Simulation summary

At the r2SCAN with semicore states level, an In atom (bonded to 6 O at 2.12 to 2.52 Å) in amorphous InGaZnO4 (defect-free, quenched sample 6) (remark: such values missed their lab check, which had only other elements; a learned potential made the glass) shows a C_Q (e²qQ/h) of ¹¹⁵In of -202 MHz.